First-principles data

HSE06 run on monoclinic CaSr5O6 (C2/m, #12), -3% biaxial strain in the (010) plane finished: volume = 16.0 Å^3/atom
r²SCAN+rVV10 run on orthorhombic CoTa (Cmcm, #63) (remark: doubtful: it includes the strain energy of another functional's geometry) finished: E_f = -0.15 eV per atom
HSE06 run on tetragonal TiMgCdSe4 (I-4, #82) finished: calculated Eg (direct) = 2.579 eV
r²SCAN run on orthorhombic AgCaSb (Pnma, #62), +1% biaxial strain in the (001) plane finished: calculated Eg (direct) = 0.493 eV
r²SCAN-L run on ZrNb2Pt (Ama2), at 1.5 GPa finished: average DOS within approximately ±0.2 eV of the Fermi level = 0.670 states/eV per atom
PBEsol run on TaPt2S2Se4 (P3m1), +2% uniaxial strain along [11-20] finished: average DOS within approximately ±0.2 eV of the Fermi level = 0.279 states/eV per atom
r²SCAN run on tetragonal SnSc5Se4 (I4/m, #87) finished: average DOS within approximately ±0.2 eV of the Fermi level = 0.501 states/eV per atom
rev-vdW-DF2 run on rhombohedral SrBaSbBr (R3m, #160) (remark: without LO-TO splitting) finished: highest optical phonon frequency at Γ = 128 cm⁻¹
EV93 run on Ti6NbAl5 (P2/m), at 4 GPa finished: average DOS within approximately ±0.4 eV of the Fermi level = 0.798 states/eV per atom
TM run on chalcopyrite TlCuTe2 finished: average DOS within approximately ±0.2 eV of the Fermi level = 0.101 states/eV per atom
rev-vdW-DF2 run on Au2TeBr6 (R-3) finished: density = 6.283 g/cm^3, mean NN distance = 2.593 angstrom, cell length a = 6.978 angstrom, mean bond length between the Au site and its 3 nearest neighbours = 2.571 angstrom
PBEsol+U run on orthorhombic Cu4P2O9 (Pnma, #62) finished: net magnetic moment μ = 0.27 μB/atom
PET-OMat-S (machine-learned potential) run on orthorhombic Hg5Mg5SrBa (Pmmm, #47) finished: volume = 26.7 Å^3/atom
MS0 run on tetragonal BiSc4S3 (I4/mmm, #139), +2% uniaxial strain along [110], other dimensions held finished: average DOS within approximately ±0.2 eV of the Fermi level = 0.489 states/eV per atom
r²SCAN run on tetragonal Sr2Ca2AsBiO (I4mm, #107), +1.5% biaxial strain in the (110) plane finished: volume = 27.5 Å^3/atom
HSE06 run on trigonal CaSrO2 (P-3m1, #164) finished: volume = 15.3 Å^3/atom
LAK run on triclinic TiSSe4O12 (P-1, #2) finished: harmonic mean of the directional hole effective masses = 1.256 m0
rev-vdW-DF2 run on monoclinic Ti2WS6 (C2/m, #12) finished: E_f = -1.19 eV per atom
LDA run on tetragonal GaInCu2Se4 (I-4, #82) finished: volume = 23.2 Å^3/atom
HSE06 run on trigonal CdS (P3m1, #156) (remark: doubtful: it includes the strain energy of another functional's geometry) finished: E_f = -0.74 eV per atom [observed: CdS (α, wurtzite, P63mc): formation enthalpy = -34.5 kcal/mol (298 K)]
MACE-MPA-0 (machine-learned potential) run on tetragonal Ta2Y3N5O2 (I4/mmm, #139) finished: minimum optical phonon frequency ω_min at the Γ point (imaginary modes negative) = -145.5 cm⁻¹
PET-OMAD-S (machine-learned potential) run on Zr2TaNbGe2 (Immm), +2.4% biaxial strain in the (001) plane, other dimensions held finished: energy difference ΔE with respect to the unstrained lattice = 19.73 meV/atom, average in-plane normal stress (+ tensile, − compressive) = 6.897 GPa
PET-OMat-S (machine-learned potential) run on tetragonal AlZnPd2Sr (I-4m2, #119) finished: Voigt–Reuss–Hill shear modulus = 17.70 GPa, VRH Young's modulus = 48.88 GPa, elastic modulus C11 = 88.16 GPa, elastic modulus C12 = 48.51 GPa, elastic modulus C13 = 64.44 GPa, elastic modulus C33 = 90.12 GPa
r²SCAN+D3(BJ) run on triclinic C18H10Cl2O2Se2 (P-1, #2) finished: calculated Eg (direct) = 1.300 eV